1. monoclinic HfO₂ [P2₁/c, No. 14], pair made of fluorine on the oxygen site and indium on the hafnium site, charge 0, on the O site with 3 Hf at 2.04 to 2.14 Å, atom: F with 2 Hf at 2.13 to 2.15 Å, 1 In at 2.37 Å and 4 O at 2.56 to 2.70 Å, part of the defect: r2SCAN ΔSCF (remark: such values missed their lab check, which had only other elements) core-level F 1s binding-energy shift (relative to F on O's site at charge +1) -0.58 eV, initial-state part of the F 1s shift (relative to F on O's site at charge +1) -0.55 eV, final-state (screening) part of the F 1s shift (relative to F on O's site at charge +1) -0.03 eV
2. (101)-oriented α-cristobalite SiO₂ with 4.9 × 10¹⁴ surface Si-CH₃ groups/cm², F atom (in F5W; bonded to W; one of 5 alike) of reacted WF6 (split into CH3F5W (with CH3 from the slab, with no bond to the surface) and F (on Si)), adsorbate coverage of 0.61 per nm²: PBEsol ΔSCF on r2SCAN+rVV10 geometries (remark: not checked against measurements; other products may be lower) core-level F 1s binding-energy shift (relative to F bonded to W in gaseous WF6) -2.08 eV